Calculated properties

| formula | case | functional | remark | computed center energy of the second-lowest minority-spin in-gap band relative to Ev [eV] | computed bottom of the second-lowest minority-spin impurity band in the gap above the valence band edge [eV] | computed maximum energy of the second-lowest minority-spin in-gap impurity band above the VBM [eV] | band filling of the second-lowest minority-channel impurity band inside the gap [%] | percentage of the second-lowest minority-spin in-gap impurity band on Zn [%] | contribution of the neighbors of Zn to the second-lowest minority-spin impurity band in the gap [%] |
|---|---|---|---|---|---|---|---|---|---|
| heavily zinc-doped 3C-SiC (F-43m) with 1.56% silicon-site substitution (7.6×10²⁰ cm⁻³) | neutral dopants on a regular lattice, r2SCAN cell of the dopant-free crystal, SOC off | r²SCAN | not checked against measurements; the valence band edge is ill-defined | 0.49 | 0.39 | 0.58 | 4 | 15 | 37 |